r2SCAN with half a core hole run on InGaZnO4 (amorphous, quench rate = 3 K/ps), O atom (neighbours Zn at 1.95 Å (which has 4 O), Ga at 1.97 Å (4 O), Zn at 2.02 Å (4 O), Zn at 2.18 Å (5 O)), no defects, quench #2, broadening = 1 eV, energy calibrated to expt. ZnO peak (remark: such values missed their lab check; a learned potential made the glass) finished: E_onset (O K-edge, σ = 0.25 Mb) = 532.09 eV, absorption-weighted mean photon energy ⟨E⟩ at the O K edge from 528 to 548 eV = 538.60 eV, O K-edge XAS peak position (1st of 2 peaks) = 535.1 eV, O K-edge XAS peak position (peak 2 of 2) = 537.9 eV